Simulation summary

At the ωB97M-V//ωB97X-D3(BJ) level, the gas-phase ion-pair formation e⁻ + APTES → CH3CH2OSi(CH2CH2)(OCH2CH3)2⁻ (rearranged) + CH2NH2⁺ + e⁻ (parent molecule: (3-aminopropyl)triethoxysilane) (remark: not checked against measurements) shows a 0 K thermochemical threshold energy of 8.95 eV.

At the r2SCAN-D4//ωB97X-D3(BJ) level, the gas-phase dissociative electron attachment e⁻ + Si(OH)2(OMe) → Si(OH)(OMe) + OH⁻ (remark: not checked against measurements) shows a 0 K thermochemical threshold energy of 1.96 eV.

According to B2GP-PLYP-D3(BJ)//ωB97X-D3(BJ), gas-phase negative ion formation via e⁻ + C2H3Cl → C2H3⁻ + Cl (parent molecule: chloroethylene) (remark: not checked against measurements) has a 0 K thermochemical threshold energy of 3.37 eV.

At the B2GP-PLYP-D3(BJ)//ωB97X-D3(BJ) level, e + Al(NH3) → NH3+ + Al- + e (ion-pair production, gas phase) (remark: not checked against measurements; a structure keeps a stray imaginary mode) shows a 0 K thermochemical threshold energy of 10.22 eV.

At the CCSD(T)//ωB97X-D3(BJ) level, the dissociative (e,2e) ionization of gas-phase PO(OH) to OH⁺ and neutral PO (remark: not checked against measurements) shows a 0 K thermochemical threshold energy of 17.64 eV.

According to B2GP-PLYP-D3(BJ)//ωB97X-D3(BJ), the gas-phase dissociative electron attachment e⁻ + AlMe(NHMe) → AlMe + NHMe⁻ (remark: not checked against measurements) has a 0 K thermochemical threshold energy of 2.34 eV.

According to B2GP-PLYP-D3(BJ)//ωB97X-D3(BJ), the gas-phase dissociative ionization e⁻ + SnMe3Ph → SnMe2Ph⁺ + CH3 + 2 e⁻ (remark: not checked against measurements) has a 0 K thermochemical threshold energy of 8.95 eV.

At the CCSD(T)//ωB97X-D3(BJ) level, the electron-impact fragmentation of Ni(CO)(PH3) gas into the anion Ni(CO)⁻ and the cation PH3⁺ (remark: not checked against measurements; some of this molecule's thresholds have a large triples correction) shows a 0 K thermochemical threshold energy of 10.67 eV.

At the B2GP-PLYP-D3(BJ)//ωB97X-D3(BJ) level, the gas-phase dissociative ionization e⁻ + NiCl2(py) → NiCl2 + pyridine⁺ + 2 e⁻ (py: pyridine) (remark: not checked against measurements) shows a 0 K thermochemical threshold energy of 10.63 eV.

According to PBE0-D3(BJ)//ωB97X-D3(BJ), the gas-phase ion-pair formation e⁻ + GeMe3(tBu) → GeMe2(tBu)⁺ + CH3⁻ + e⁻ (remark: not checked against measurements) has a 0 K thermochemical threshold energy of 9.50 eV.

At the PBE0-D3(BJ)//ωB97X-D3(BJ) level, the dissociative (e,2e) ionization of gas-phase GaCl3(C2H4) to C2H4⁺ and neutral GaCl3 (remark: not checked against measurements) shows a 0 K thermochemical threshold energy of 10.69 eV.

At the PBE0-D3(BJ)//ωB97X-D3(BJ) level, the gas-phase EI fragmentation pathway SeOF2 + e⁻ → SeOF + F⁺ + 2e⁻ (remark: not checked against measurements) shows a 0 K thermochemical threshold energy of 21.02 eV.

According to ωB97M-V//ωB97X-D3(BJ), the gas-phase dissociative electron attachment e⁻ + ZnEt(OiPr) → Zn(OiPr)⁻ + C2H5 (remark: not checked against measurements) has a 0 K thermochemical threshold energy of 1.23 eV.

At the B2GP-PLYP-D3(BJ)//ωB97X-D3(BJ) level, the gas-phase dissociative electron attachment e⁻ + Ir(MeCp)(C2H4) → Ir(C2H4) + MeCp⁻ (remark: not checked against measurements) shows a 0 K thermochemical threshold energy of 2.48 eV.

At the r2SCAN-D4//ωB97X-D3(BJ) level, the gas-phase dissociative electron attachment e⁻ + SnH3(NEt2) → SnH3 + NEt2⁻ (remark: not checked against measurements) shows a 0 K thermochemical threshold energy of 1.62 eV.

At the PBE0-D3(BJ)//ωB97X-D3(BJ) level, dissociative ionization of gaseous N(OH) to N + OH⁺ + 2 e⁻ by electron impact (remark: not checked against measurements) shows a 0 K thermochemical threshold energy of 16.22 eV.

According to PBE0-D3(BJ)//ωB97X-D3(BJ), the gas-phase dissociative electron attachment e⁻ + HfHF → HfF + H⁻ (remark: not checked against measurements) has a 0 K thermochemical threshold energy of 2.07 eV.

According to CCSD(T)//ωB97X-D3(BJ), the gas-phase ion-pair formation e⁻ + NFBr → NF⁺ + Br⁻ + e⁻ (remark: not checked against measurements) has a 0 K thermochemical threshold energy of 10.35 eV.

At the PBE0-D3(BJ)//ωB97X-D3(BJ) level, Cl⁻ production by DEA to gas-phase YCl2 with YCl as the neutral fragment (remark: not checked against measurements) shows a 0 K thermochemical threshold energy of 1.58 eV.

According to r2SCAN-D4//ωB97X-D3(BJ), the dissociative (e,2e) ionization of gas-phase BF(NH3) to NH3⁺ and neutral BF (remark: not checked against measurements) has a 0 K thermochemical threshold energy of 10.01 eV.

According to B2GP-PLYP-D3(BJ)//ωB97X-D3(BJ), the fragmentation of gaseous AlCl2(SH) into AlCl2 and SH⁻ upon electron capture (remark: not checked against measurements) has a 0 K thermochemical threshold energy of 1.75 eV.

According to CCSD(T)//ωB97X-D3(BJ), the gas-phase dissociative electron attachment e⁻ + MoO(OH) → Mo(OH)⁻ + O (remark: not checked against measurements; some of this molecule's thresholds have a large triples correction) has a 0 K thermochemical threshold energy of 5.98 eV.

According to B2GP-PLYP-D3(BJ)//ωB97X-D3(BJ), gas-phase negative ion formation via e⁻ + SiF3Br → SiF2Br⁻ + F (remark: not checked against measurements) has a 0 K thermochemical threshold energy of 4.07 eV.

According to ωB97M-V//ωB97X-D3(BJ), the gas-phase dissociative ionization e⁻ + AlCl(NMe3) → AlCl + NMe3⁺ + 2 e⁻ (remark: not checked against measurements) has a 0 K thermochemical threshold energy of 8.31 eV.